{"formula": "Ga4Ir3La", "sg": "No. 123", "xc": "r2SCAN meta-GGA", "bandwidth of hyperbolic dispersion [eV]": 0.00, "⟨ε2^inter⟩ (800–2500 nm)": 33}